Simulation summary

InAl$_2$Sb$_3$ (indium aluminum antimonide) in Imm2 / SOGGA11-X / computed bandgap energy 3.0 eV
ordered Sn$_{0.5}$Si$_{0.5}$C in Cm / DFT (PBEsol) / computed bandgap energy 0.0 eV